Computed values

LaCuOSe in P4/nmm, -2% biaxial strain in the (110) plane by DFT-PBE (remark: doubtful) → strain normal to the (110) plane 1.739 %